sapphire (Al2O3), arsenic atom occupying an aluminum lattice site (As_Al), -3 charge state, S = 1/2, symmetry close to C1 / DD-PBE0 on HSE06 geometries (remark: this charge is never the stable one) / total net spin on aluminum atoms: 0.08 electrons / total net spin on arsenic atoms: 0.54 electrons / total net spin on oxygen atoms: 0.39 electrons